First-principles data

RS-DDH gives SrZrP2O8 (space group C2/m) a calculated band gap of 7.6 eV.